Calculated properties

We ran optB88-vdW on Li2PtGa (space group F-43m) and found that its electronic density of states near the Fermi level (within about 0.2 eV) is 0.347 states/eV per atom and its ⟨vF⟩ is 8.437 10⁵ m/s.